Calculated properties

Q: What does GGA-PBEsol give for Ru5PdGa5Pb (space group C2) (close pair)?
A: The density of electronic states g(E) within roughly 0.4 eV on either side of the Fermi level is 0.519 states/eV per atom and the energy of the pair relative to the two isolated defects is -0.061 eV.

Q: What does r²SCAN give for a neutral In-on-As antisite in In3As2Sb (space group P-3m1) (24-atom cell)?
A: The density of electronic states g(E) within roughly 0.4 eV on either side of the Fermi level is 0.435 states/eV per atom.

Task: estimate the r²SCAN result for Ni_Ti in cubic titanium trialuminide (doped with 11.1% nickel).
Answer: density of electronic states g(E) within roughly 0.4 eV on either side of the Fermi level 0.445 states/eV per atom

Task: estimate the LDA result for Cu substituting for Mn in CrMn2Pt (space group P4/mmm) (25% Cu) (remark: doubtful).
Answer: density of electronic states g(E) within roughly 0.4 eV on either side of the Fermi level 0.841 states/eV per atom, spin polarization ratio near the Fermi energy -39.69 %, net spin magnetic moment per cell 2.537 μB and max. atomic spin moment m_s 2.478 μB

Q: What does GGA-PBEsol give for P substituting for Cu in LaCuO3 (space group R-3c) (1 in 8)?
A: The density of electronic states g(E) within roughly 0.4 eV on either side of the Fermi level is 0.286 states/eV per atom.

Task: estimate the r²SCAN+SOC result for v_Ru^{0} (next to 2 Mo, 5 Ru, 2 Ta and 4 W) in Ru5MoW2Ta2 (space group P2/m) (30-atom host supercell).
Answer: density of electronic states g(E) within roughly 0.4 eV on either side of the Fermi level 0.568 states/eV per atom

Q: What does r²SCAN+SOC give for Pd_Pt (next to 6 Al and 3 Zr) in AlPtZr (space group P-62c) (on 1 of 12 sublattice sites)?
A: The density of electronic states g(E) within roughly 0.4 eV on either side of the Fermi level is 0.414 states/eV per atom.

Task: estimate the HSE result for Re_W (site 3 of 3) in AlW5Ta6 (space group C2/m) (on 1 of 10 sublattice sites).
Answer: density of electronic states g(E) within roughly 0.4 eV on either side of the Fermi level 0.518 states/eV per atom

Q: What does AM05 give for RhNb (space group P2/m)?
A: The density of electronic states g(E) within roughly 0.4 eV on either side of the Fermi level is 0.976 states/eV per atom.

Task: estimate the GGA-PBEsol result for Al2Ni2PtCoMn2 (space group P-4m2).
Answer: density of electronic states g(E) within roughly 0.4 eV on either side of the Fermi level 0.527 states/eV per atom, spin polarization ratio near the Fermi energy 3.56 % and max. atomic spin moment m_s 3.202 μB

Q: What does HSE12s+SOC give for Cd_Nb (3-fold site) in AlNb4C3 (space group P63/mmc) (doped with 4.17% cadmium)?
A: The density of electronic states g(E) within roughly 0.4 eV on either side of the Fermi level is 0.231 states/eV per atom.

Q: What does GGA-PBEsol give for Si_As (5-fold site) in ZrHfGe2As2 (space group P4mm) (on 1 of 8 sublattice sites)?
A: The density of electronic states g(E) within roughly 0.4 eV on either side of the Fermi level is 0.342 states/eV per atom.

Q: What does r²SCAN give for Al_Si (5-fold site) in SnPd4Ca2Si3 (space group P-4m2) (on 1 of 12 sublattice sites)?
A: The density of electronic states g(E) within roughly 0.4 eV on either side of the Fermi level is 0.447 states/eV per atom.

Q: What does GGA-PBEsol give for La4NP2Bi (space group Cmcm)?
A: The density of electronic states g(E) within roughly 0.4 eV on either side of the Fermi level is 0.252 states/eV per atom.

Task: estimate the GGA-PBEsol result for WNb3C4 (space group R-3m).
Answer: density of electronic states g(E) within roughly 0.4 eV on either side of the Fermi level 0.371 states/eV per atom

Task: estimate the r²SCAN result for Pd3Pt4Ru (space group I4/mmm).
Answer: density of electronic states g(E) within roughly 0.4 eV on either side of the Fermi level 1.386 states/eV per atom

Q: What does r²SCAN give for N_C^{0} in CrTi3CN3 (space group R3m) (32-atom host supercell)?
A: The density of electronic states g(E) within roughly 0.4 eV on either side of the Fermi level is 0.307 states/eV per atom, the spin polarization ratio near the Fermi energy is -19.09 %, the net spin magnetic moment per cell is 9.119 μB and the max. atomic spin moment m_s is 2.540 μB.

Q: What does HSE12 give for Pt2WGe3 (space group Pmc21)?
A: The density of electronic states g(E) within roughly 0.4 eV on either side of the Fermi level is 0.155 states/eV per atom.

Task: estimate the r²SCAN result for H_i^{0} in La8As3PSe4 (space group R-3m) (32-atom host supercell).
Answer: density of electronic states g(E) within roughly 0.4 eV on either side of the Fermi level 0.384 states/eV per atom

Q: What does mBEEF give for CaFe2SiP (space group I4mm)?
A: The density of electronic states g(E) within roughly 0.4 eV on either side of the Fermi level is 0.692 states/eV per atom.

Q: What does GGA-PBEsol give for In_Al^{0} (site 2 of 3) in Al5In (space group P4/mmm) (54-atom host supercell) (remark: doubtful)?
A: The density of electronic states g(E) within roughly 0.4 eV on either side of the Fermi level is 0.394 states/eV per atom.

Task: estimate the LDA result for Ca_Sn^{0} (next to 8 Ca and 2 Sn) in Sn3MgCa4 (space group C2/c) (32-atom host supercell) (remark: doubtful).
Answer: density of electronic states g(E) within roughly 0.4 eV on either side of the Fermi level 0.280 states/eV per atom

Task: estimate the HSEsol result for AgIrRu6 (space group P4/mmm).
Answer: density of electronic states g(E) within roughly 0.4 eV on either side of the Fermi level 0.890 states/eV per atom

Q: What does LDA give for Y2Ru3Cu (space group R-3m)?
A: The density of electronic states g(E) within roughly 0.4 eV on either side of the Fermi level is 0.988 states/eV per atom.